* splitting of chemisorbed CH2NH into adsorbed CHNH and a hydrogen adatom on Si-terminated Mo3Si(110): harmonic transition-state theory on rev-vdW-DF2 (remark: this method missed its lab check on barriers) 200 °C forward rate constant, log10(k/s⁻¹) 5.7, 300 °C forward rate constant, log10(k/s⁻¹) 7.0, 400 °C forward rate constant, log10(k/s⁻¹) 8.0, log10 k_b (s⁻¹ per site, unit coverages) at 300 °C 9.9, log10 of the reactive sticking coefficient at 300 °C 0.0
* the reaction Ti(NH3)Cl3* → Ti(NH2)Cl3* + H* on N/Ti-terminated TiN(100): harmonic transition-state theory on r²SCAN+rVV10//rev-vdW-DF2 (remark: the same calculation in rev-vdW-DF2 missed its lab check on barriers) 200 °C forward rate constant, log10(k/s⁻¹) 8.4, 300 °C forward rate constant, log10(k/s⁻¹) 9.0, 400 °C forward rate constant, log10(k/s⁻¹) 9.4, log10 k_b (s⁻¹ per site, unit coverages) at 300 °C 1.0